First-principles data

orthorhombic La₂Pt₆GaSi [Pmmn, orthorhombic] / r²SCAN / electrons per atom (filled shells, Ga 4s): 1.2 / band centre from the Fermi level (filled shells, Ga 4s): -7.39 eV / electrons per atom (filled shells, Ga 4p): 2.3 / band centre from the Fermi level (filled shells, Ga 4p): -3.59 eV / electrons per atom (filled shells, Si 3p): 2.8 / band centre from the Fermi level (filled shells, Si 3p): -4.52 eV
MnInCr4S8 [F-43m] / r²SCAN / electrons per atom (filled shells, Mn 3d): 5.3 / band centre from the Fermi level (filled shells, Mn 3d): -3.74 eV / electrons per atom (filled shells, In 5s): 1.0 / band centre from the Fermi level (filled shells, In 5s): -8.05 eV / electrons per atom (filled shells, In 5p): 1.5 / electrons per atom (filled shells, Cr 3d): 4.7
monoclinic KPrP₄O₁₂ [P2₁, monoclinic] / r²SCAN / electrons per atom (filled shells, O 2p): 5.0 / band centre from the valence band top (filled shells, O 2p): -2.76 eV
tetragonal Ruddlesden–Popper Ca₃Mn₂O₇ / r2SCAN+U / electrons per atom (filled shells, Mn 3d): 4.8 / band centre from the valence band top (filled shells, Mn 3d): -4.24 eV / electrons per atom (filled shells, O 2p): 5.2 / band centre from the valence band top (filled shells, O 2p): -2.45 eV
rhombohedral Zn₂TiWO₆ [R3, rhombohedral] / r2SCAN+U / electrons per atom (filled shells, O 2p): 5.1 / band centre from the valence band top (filled shells, O 2p): -4.65 eV
orthorhombic Sr₂MgPt₂ [Immm, orthorhombic] / r²SCAN / electrons per atom (filled shells, Pt 5d): 9.5 / band centre from the Fermi level (filled shells, Pt 5d): -3.03 eV
Ag4Zn2Sn [I4/mmm] / r²SCAN / electrons per atom (filled shells, Sn 5p): 3.0 / band centre from the Fermi level (filled shells, Sn 5p): -3.12 eV
monoclinic RbInS₂ [C2/c, monoclinic] / r2SCAN+rVV10 / electrons per atom (filled shells, Rb 4p): 6.0 / band centre from the valence band top (filled shells, Rb 4p): -9.81 eV / electrons per atom (filled shells, In 5s): 0.9 / band centre from the valence band top (filled shells, In 5s): -5.68 eV / electrons per atom (filled shells, In 5p): 1.6 / electrons per atom (filled shells, S 3p): 4.9
C5H9N2O4P [P21] / r2SCAN+rVV10 / electrons per atom (filled shells, O 2p): 5.0 / band centre from the valence band top (filled shells, O 2p): -3.52 eV / electrons per atom (filled shells, N 2p): 3.9 / band centre from the valence band top (filled shells, N 2p): -6.00 eV
Sc2MgRh4Zn [R-3m] / r²SCAN / electrons per atom (filled shells, Sc 3d): 1.8 / band centre from the Fermi level (filled shells, Sc 3d): -2.43 eV / electrons per atom (filled shells, Rh 4d): 8.6 / band centre from the Fermi level (filled shells, Rh 4d): -2.20 eV / electrons per atom (filled shells, Zn 3d): 10 / band centre from the Fermi level (filled shells, Zn 3d): -6.77 eV
monoclinic CsNaIn₂I₄ [P2/m, monoclinic] / r2SCAN+rVV10 / electrons per atom (filled shells, Cs 5p): 6.0 / band centre from the valence band top (filled shells, Cs 5p): -8.21 eV / electrons per atom (filled shells, In 5s): 2.0 / band centre from the valence band top (filled shells, In 5s): -3.10 eV / electrons per atom (filled shells, In 5p): 0.9 / electrons per atom (filled shells, I 5p): 5.5
orthorhombic Ca₂Co₂Rh₂IrB₄ [Fmmm, orthorhombic] / r²SCAN / electrons per atom (filled shells, B 2p): 2.6 / band centre from the Fermi level (filled shells, B 2p): -3.96 eV
orthorhombic Sc₃InB₄ [Pmmm, orthorhombic] / r²SCAN / electrons per atom (filled shells, B 2p): 2.6 / band centre from the Fermi level (filled shells, B 2p): -3.63 eV
triclinic NbV₆Mo₁₂ [P1̄, triclinic] / r²SCAN / electrons per atom (filled shells, Nb 4d): 4.3 / band centre from the Fermi level (filled shells, Nb 4d): -2.21 eV / electrons per atom (filled shells, V 3d): 3.8 / band centre from the Fermi level (filled shells, V 3d): -1.67 eV / electrons per atom (filled shells, Mo 4d): 5.3 / band centre from the Fermi level (filled shells, Mo 4d): -2.49 eV
tetragonal NiScTeO₆ [P4₂nm, tetragonal] / r2SCAN+U / electrons per atom (filled shells, Te 5p): 1.2 / band centre from the valence band top (filled shells, Te 5p): -5.73 eV / electrons per atom (filled shells, O 2p): 5.0 / band centre from the valence band top (filled shells, O 2p): -2.78 eV
rhombohedral Zr₄WC₅ [R3̄m, rhombohedral] / r²SCAN / electrons per atom (filled shells, Zr 4d): 2.8 / electrons per atom (filled shells, W 5d): 4.5 / electrons per atom (filled shells, C 2p): 3.3 / band centre from the Fermi level (filled shells, C 2p): -3.31 eV